crystal, symmetry, case, functional, remark, result
AlTa3N4, Pm-3m, -, r2SCAN, -, "principal plasma energy ratio ħω_p,mid/ħω_p,max 1; solar absorptance αs (flat surface) 10 %; T_vis (daylight, 10 nm thick film) 37 %; plasmonic quality factor −ε1/ε2 at 633 nm 5.06; optical reflectance for 633 nm light 93 %; polarization contrast in reflectance at 633 nm 0 points"
Sc6Co2In, Immm, -, r2SCAN, -, mean atomic volume 20.3 A^3/atom
S1 Se1 Zr1, No. 156, -, r2SCAN+rVV10, -, shear modulus 24 GPa; tensile modulus 60 GPa
SC16 gallium arsenide, -, -, "Meep, on r2SCAN", -, contrast for dense lines and spaces on the mask 91.7 %; mask's best-focus shift between two pitches 11.9 nm
B4 Co2 W1, No. 71, -, the RPA on formation and cohesion (on r2SCAN's orbitals), from ferromagnetic hcp Co, RPA formation energy -0.29 eV/atom
LaAuO3, Pbcm, -, r2SCAN, -, bulk elastic modulus 116 GPa
ordered Mg₀.₂₅Zn₀.₇₅Se, No. 121, -, Boltzmann equation in r2SCAN, -, "ratio of coherence conductivity κc to total lattice thermal conductivity κL at 300 K (BTE with the r2SCAN functional) 1.00 %; ratio of maximum to minimum directional lattice thermal conductivity at 300 K from the Boltzmann transport equation with the r2SCAN functional 1.00; κ_lat along the lowest-conductivity axis (T = 300 K, BTE, r²SCAN) 12.88 W m⁻¹ K⁻¹; mean relative phonon linewidth at 300 K (BTE, r2SCAN) 0.90 %; orientation-averaged phonon thermal conductivity at 300 K from r²SCAN Boltzmann transport calculations 12.92 W m⁻¹ K⁻¹"
La3 O6 Tb1, No. 148, -, "G₀W₀@r2SCAN, before the exciton", 4f levels left out, "calculated Eg (G0W0, no excitonic correction) 6.05 eV"
ilmenite-type ZnTiO3, R-3, -, "derived from AMSET without the carriers' screening of phonons (r2SCAN's bands fitted to HSE06's, with spin-orbit coupling), and from the phonons' Boltzmann equation (r2SCAN)", -, "dimensionless figure of merit at 900 K, optimised over electron concentration, with the phonon thermal conductivity scaled from 300 K 0.182"
Zr2Au2In, P4/mbm, -, r2SCAN, -, shear modulus 46 GPa; tensile modulus 124 GPa
K2 Mn1 Na1 O4, No. 11, -, r2SCAN+U, the magnetic order is undecided, maximum local magnetic moment 1.54 μB; magnetic polarization J 0.18 T; energy of the lowest non-ferromagnetic order relative to the ferromagnetic state 0.0 meV per magnetic atom
O8 Sr3 Ta2, No. 15, -, HSE06, -, calculated direct band gap 5.62 eV
Na1 P2 S6 Sb1, No. 4, -, "a photodiode's simulation (drift-diffusion, with HSE06's gap and carriers and r2SCAN+rVV10's spectrum)", "for evenly absorbed light, since the calculation absorbs none", photodiode 3 dB bandwidth 1.23 GHz; saturation current density J_sat 824.0 A/cm²
Ag3 Se4 Te1, No. 65, -, r2SCAN+rVV10, -, bulk elastic modulus 75 GPa
Al1 In1 O3, No. 194, "temperature: 300, grain: 20", Boltzmann equation in PBEsol, -, "average phonon thermal conductivity at 300 K from Boltzmann transport with the PBEsol functional 27.25 W m⁻¹ K⁻¹; phonon thermal conductivity κph in the direction where it is lowest, from the Boltzmann equation with the PBEsol functional at 300 K 24.93 W m⁻¹ K⁻¹; lattice thermal conductivity anisotropy κ_max/κ_min at 300 K (PBEsol, BTE) 1.14; PBEsol-BTE average phonon linewidth normalized by frequency at 300 K 1.10 %; coherence fraction κC/κL at 300 K (PBEsol, BTE) 1.08 %; directionally averaged κL at 300 K for 20 nm grains from the PBEsol phonon BTE 8.35 W m⁻¹ K⁻¹"
B1 Fe2 Si2 Y2, No. 12, -, r2SCAN, -, calculated density 5.28 g/cm³; energy relative to competing phases 46 meV atom⁻¹; cohesive energy per atom 5.30 eV/atom; density of states at the Fermi level 0.34 per eV per atom